DFT results

With HSE06 + one-dimensional multiphonon theory, we obtain for Cr on Sn's site in rutile SnO2 (P42/mnm) (net spin 2 μB at charge 0 and 3 μB at charge -1) (remark: other routes probably dominate; such values missed their lab check badly, and real capture can be far faster) a direct multiphonon hole capture cross-section at 150 K, charge state -1 of 2.6e-15 cm², a direct multiphonon hole capture cross-section at 450 K, charge state -1 of 2.1e-15 cm², a hole capture coefficient C_p at 300 K by direct multiphonon capture, initial charge state -1 of 1.8e-08 cm³/s and an activation energy of the hole capture cross section near 300 K for charge state -1 of 0.00 eV.